{"compound": "amorphous InGaZnO4", "system": "In atom (neighbours O at 2.00, 2.07, 2.09 and 2.16 Å; nearest metal Zn at 3.13 Å; 2.24 Å from the defect) at an O vacancy (charge +2; the missing O was bonded to 2 In and 1 Zn; nearest metals Zn at 2.1 Å, In at 2.2 Å, In at 2.4 Å, Ga at 3.1 Å and Ga at 3.4 Å)", "method": "LAK on r²SCAN geometries", "remark": "such values missed their lab check, which had only other elements; a learned potential made the glass", "¹¹⁵In NMR quadrupolar coupling parameter C_Q [MHz]": -320, "η_Q": 0.46}